1. HgZn3Sb8 [P21], temperature: 300: r²SCAN+rVV10 largest principal value of the r2SCAN BTE lattice thermal conductivity tensor at 300 K 2.69 W/m-K, mean κ$_{lat}$ at 300 K with no phonon–isotope scattering (r2SCAN phonon BTE) 2.55 W/m-K, four-phonon scattering fraction for heat-carrying modes at 300 K from the Boltzmann transport equation with r2SCAN 13.6 %, Λ at κ$_{cum}$/κ$_L$ = 0.5 (r2SCAN phonon BTE, 300 K) 193.6 nm, lattice thermal conductivity κ$_a$ at 300 K from r2SCAN BTE calculations 2.64 W/m-K, lattice contribution to the thermal conductivity along b at 300 K (Boltzmann transport, r2SCAN meta-GGA) 2.69 W/m-K
2. KTlGa2Te3 [C2/m], temperature: 300: Boltzmann equation in PET-MAD, on a structure that the potential relaxed and DFT didn't directionally averaged lattice contribution to the thermal conductivity at 300 K (MLFF + BTE) 0.64 W/m-K, maximum directional lattice thermal conductivity κ$_{lat}$ at T = 300 K (BTE with MLIP force constants) 0.87 W/m-K, lattice thermal conductivity along the least conductive direction at 300 K (BTE, machine-learned potential) 0.49 W/m-K, lattice thermal conductivity anisotropy ratio κ$_{max}$/κ$_{min}$ at 300 K (BTE, machine-learned potential) 1.79, orientation-averaged phonon thermal conductivity at 300 K excluding phonon-isotope scattering (BTE with MLIP force constants) 0.65 W/m-K, average phonon linewidth as a percentage of frequency at 300 K from a BTE calculation with a machine learning potential (MLP) 4.36 %
3. LuCuO3 [Pnma]: r²SCAN+U+rVV10 modulus of elasticity in shear 91 GPa, elastic modulus (E) 237 GPa
4. tetragonal ThCu$_2$Si$_2$ [I4/mmm, No. 139]: r2SCAN ρ$_{calc}$ 8.35 g/cm3, energy above the lowest-energy combination of other phases -77 meV/atom, cohesion energy 5.21 eV atom⁻¹, DOS(E$_F$) 0.27 per eV per atom
5. tetragonal Cd$_4$Te$_3$I$_2$ [I-4m2, No. 119], gap: HSE06, wavelength: 193, period: 100, width: 30, height: 150: Meep, on r²SCAN with the gap of HSE06 wire-grid polarizer extinction ratio at 193 nm 26.9 dB, pass-axis transmittance of the wire grid at 193 nm 28 %
6. monoclinic Cu$_2$CdSiTeS$_3$ [Cm, No. 8]: r2SCAN largest principal value of the r2SCAN BTE lattice thermal conductivity tensor at 300 K 3.77 W/m-K
7. orthorhombic CrMoSe$_2$S$_2$ [Pmc2$_1$, No. 26]: r²SCAN+rVV10 ρ$_{calc}$ 5.41 g/cm3, energy above the lowest-energy combination of other phases 135 meV/atom, cohesion energy 4.25 eV atom⁻¹
8. CoGeNb2O8 [C2/m]: r²SCAN+U max. atomic moment 2.59 Bohr magnetons, saturation magnetization 0.00 T, ferromagnetic stabilization energy relative to the lowest competing magnetic order -6 meV per magnetic atom
9. trigonal Ti$_2$Pt$_9$Sn [P-3m1, No. 164]: r2SCAN formation energy from the elements -0.7 eV atom⁻¹
10. zinc-blende gallium antimonide [F-43m, No. 216]: G0W0@r²SCAN (with r²SCAN's spin-orbit coupling added) calculated minimum direct band gap (G0W0+SOC) 0.70 eV, calculated E$_g$,dir − E$_g$ (G0W0+SOC) 0.00 eV
11. rhombohedral Sc$_2$CuN [R-3m, No. 166]: r2SCAN max. atomic moment 0.12 Bohr magnetons, saturation magnetization 0.00 T, Fermi-level spin polarization magnitude 0.00 %, ferromagnetic stabilization energy relative to the lowest competing magnetic order -5 meV per magnetic atom
12. SrCa6Pd3O12 [P2/c]: r²SCAN with the gap of HSE06, with independent particles optical constant k of the film at 193 nm 1.21, n$_{film}$(193 nm) 2.26
13. tetragonal La$_3$RuON$_4$ [I4/mcm, No. 140]: r²SCAN+rVV10 max. atomic moment 0.48 Bohr magnetons, saturation magnetization 0.11 T, Fermi-level spin polarization magnitude 64 %, ferromagnetic stabilization energy relative to the lowest competing magnetic order 9 meV per magnetic atom
14. trigonal HfGe$_2$N$_4$ [P-3m1, No. 164]: r²SCAN+rVV10 volume 12 Å³/atom
15. tetragonal Cu$_2$BeSnTe$_4$(110) [I-4, No. 82]: r²SCAN+rVV10 (remark: may be polar) specific surface energy 0.6 J/m²
16. Cu2HgSnTe2Se2 [C2]: HSE06, intrinsic part, bands filled at 300 K spin Hall conductivity (HSE06) -5 ħ/e S/cm, collinear spin Hall conductivity from HSE06 with spins parallel to the spin current 1 ħ/e S/cm